Simulation summary

According to DFT-r2SCAN, ordered Pd7Ga0.5Al0.5 (P4/mmm) has a volume-normalized absorption cross section of a small nanosphere in water (400–700 nm) of 17 μm²/μm³ and a volume-normalized absorption cross section of a small nanosphere in water (700–1350 nm) of 3.5 μm²/μm³.
According to r2SCAN+rVV10, CsSnSbI6 (P312) has a Bader partial charge averaged over Cs sites of 0.83 e, a Bader partial charge averaged over Sn sites of 1.00 e, a Bader partial charge averaged over Sb sites of 1.09 e and a Bader partial charge averaged over I sites of -0.49 e.